Al$_{2}$Nb$_{3}$Ni$_{6}$ (space group Im-3m) | r²SCAN | volume 13 Å³ per atom
FeMnSiTa (space group F-43m) | HSE06 | computed least direct gap 1.74 eV | computed band gap with spin-orbit coupling 1.20 eV